Calculations on In4AsP3 in P-43m with r2SCAN yield an isotropic average of the static dielectric tensor of 13.2, a mean polar optical phonon energy of 39 meV and an average phonon energy of 24 meV.
Calculations on Ca2IrPdZn in Imm2 with r2SCAN yield an electrical resistivity along the a axis at room temperature of 12 μΩ-cm, a resistivity ρ_b at room temperature of 19 μΩ-cm and a ρ_c(300 K) of 12 μΩ-cm.
With PBEsol+U, we obtain for CuWO3F2 in P2_1/m (remark: without LO-TO splitting) a highest-frequency Γ mode without LO–TO splitting of 1005 cm^-1.
Calculations on Rb3Ru2Cl9 in P6_3/mmc with r²SCAN+rVV10 yield an rms displacement of Rb along c at 298 K of 0.153 Å, a √⟨u_⊥c²⟩ of Rb at 298 K of 0.162 Å, an rms displacement of Ru along c at 298 K of 0.113 Å, a √⟨u_⊥c²⟩ of Ru at 298 K of 0.109 Å, an rms displacement of Cl along c at 298 K of 0.141 Å and a √⟨u_⊥c²⟩ of Cl at 298 K of 0.143 Å.
With r2SCAN, we obtain for B1 LuN a total (electronic + ionic) dielectric constant of 70.
Calculations on n-type carriers in Ta2Ru3Sn2 in R3m with r²SCAN + spin-orbit coupling (remark: The undoped crystal's own electrons and holes change the coefficient by 10 μV/K or more up to 10¹⁸ per cm³ at 600 K and up to 10¹⁹ at 900 K, and the second set's often at heavier doping and lower temperature too. Those values hang on the gap, and on giving electrons and holes the same relaxation time. HSE06 gives these bands a gap of 0.84 eV) yield an absolute Seebeck coefficient S(T = 300 K) at doping level N = 1e+18 cm⁻³ of -455 μV K⁻¹, an absolute Seebeck coefficient S(T = 300 K) at doping level N = 1e+19 cm⁻³ of -261 μV K⁻¹, an absolute Seebeck coefficient S(T = 300 K) at doping level N = 1e+20 cm⁻³ of -98 μV K⁻¹ and an absolute Seebeck coefficient S(T = 300 K) at doping level N = 1e+21 cm⁻³ of -35 μV K⁻¹.
With r2SCAN, we obtain for TiGeO4 in I-4m2 a maximum thickness-shear electromechanical coupling coefficient k² of 1.4 %, a maximum e_31,f of 0.68 C/m2 and a highest figure of merit for piezoelectric energy harvesting of 4.1 GPa.
With r2SCAN, we obtain for CsMo3S3 in P6_3/m an E_form of -1.0 eV/atom.
With r2SCAN, we obtain for LiInP2O7 in P2_1 (T = 600 K) a lattice thermal conductivity κ_L in the a direction of 1.6 W/mK, a lattice thermal conductivity κ_l in the b direction of 1.6 W/mK and a c-axis lattice thermal conductivity of 1.6 W/mK.
With r²SCAN+rVV10, we obtain for BaSrCa2Te4 in P2/m a mean on-site force constant Φ_ii of Ba of 75 N/m, a mean on-site force constant Φ_ii of Sr of 59 N/m, a mean on-site force constant Φ_ii of Ca of 57 N/m and a mean on-site force constant Φ_ii of Te of 67 N/m.
Calculations on n-type carriers in ZrAs2 in Pnma with r²SCAN + spin-orbit coupling (remark: The undoped crystal's own electrons and holes change the coefficient by 10 μV/K or more up to 10²¹ per cm³ at 300 K, up to 10²¹ at 600 K and up to 10²¹ at 900 K, and the second set's often at heavier doping and lower temperature too. Those values hang on the overlap, and on giving electrons and holes the same relaxation time. r2SCAN can close a real gap. HSE06 gives these bands no gap) yield an absolute Seebeck coefficient S(T = 900 K) at doping level N = 1e+18 cm⁻³ of -13 μV K⁻¹, an absolute Seebeck coefficient S(T = 900 K) at doping level N = 1e+19 cm⁻³ of -13 μV K⁻¹, an absolute Seebeck coefficient S(T = 900 K) at doping level N = 1e+20 cm⁻³ of -17 μV K⁻¹ and an absolute Seebeck coefficient S(T = 900 K) at doping level N = 1e+21 cm⁻³ of -39 μV K⁻¹.
Calculations on BaAg2Hg2O4 in P4/nbm with r²SCAN + spin-orbit coupling yield a Seebeck coefficient along a at zero doping and T = 900 K of -603 μV K⁻¹ and a thermoelectric power of the undoped crystal parallel to the c axis at 900 K of -494 μV K⁻¹.
With HSE06 + spin-orbit coupling, we obtain for holes in WO2(TeO3) in Cc an absolute Seebeck coefficient S(T = 600 K) at doping level N = 1e+18 cm⁻³ of 685 μV K⁻¹, an absolute Seebeck coefficient S(T = 600 K) at doping level N = 1e+19 cm⁻³ of 487 μV K⁻¹, an absolute Seebeck coefficient S(T = 600 K) at doping level N = 1e+20 cm⁻³ of 294 μV K⁻¹ and an absolute Seebeck coefficient S(T = 600 K) at doping level N = 1e+21 cm⁻³ of 126 μV K⁻¹.
Calculations on BaSr3Ge2 in Pmc2_1 with HSE06 + spin-orbit coupling yield an intrinsic thermopower at room temperature of -201 μV K⁻¹, an intrinsic thermopower at 600 K of -185 μV K⁻¹ and an intrinsic thermopower at 900 K of -197 μV K⁻¹.
Calculations on Sc3As2Te in I4/mmm with r2SCAN yield a ħΩ_p of 3.9 eV, a square root of the mean-square Fermi velocity of 0.64 ×10⁶ m/s, a logarithmic average phonon frequency ω_log of 20 meV, an Allen–Dynes root-mean-square phonon frequency ω_2 of 22 meV, an EPC constant λ × second moment of the phonon energy ⟨ω²⟩ of 110 meV² and an energy below which phonons contribute 50% of the EPC constant λ of 23 meV.
Calculations on holes in Ca2P2Se6 in P21/c with HSE06 + spin-orbit coupling yield an absolute Seebeck coefficient S(T = 900 K) at doping level N = 1e+18 cm⁻³ of 774 μV K⁻¹, an absolute Seebeck coefficient S(T = 900 K) at doping level N = 1e+19 cm⁻³ of 575 μV K⁻¹, an absolute Seebeck coefficient S(T = 900 K) at doping level N = 1e+20 cm⁻³ of 377 μV K⁻¹ and an absolute Seebeck coefficient S(T = 900 K) at doping level N = 1e+21 cm⁻³ of 177 μV K⁻¹.